orthorhombic W₂Ti₂Si₃Ge in Pmm2, no. 25
functional: PET-OMat-S (machine-learned potential)
G_VRH: 73.05 GPa
polycrystalline Young's modulus (Hill): 191.3 GPa